Simulation summary

Calculations on orthorhombic CuInSTe (space group I212121) with PBEsol yield a ρ of 5.624 g/cm3, a mean distance to the closest neighbouring atom of 2.425 angstrom, a lattice parameter a of 5.811 angstrom, a length of lattice vector b of 5.860 angstrom, a c of 11.72 angstrom and a ⟨d_NN⟩ (Cu site, 4-fold coordination) of 2.431 angstrom.
Calculations on MgZnSi2O6 (space group Cm) with HSE06@PBE yield a calculated minimum direct band gap of 5.613 eV.